With r2SCAN+rVV10, we obtain for Sb5Te4 (space group P-3m1) a formation energy of -0.04 eV/atom. With r2SCAN+rVV10, we obtain for Tl₂SiF₆ (space group Fm-3m) a formation energy of -2.89 eV/atom. With r²SCAN, we obtain for ordered Ba₀.₈Sr₀.₂SnO₃ (space group P4/mmm) a formation energy of -2.46 eV/atom. Calculations on NaSbSeS (space group Cc) with r2SCAN+rVV10 yield a formation energy of -0.75 eV/atom.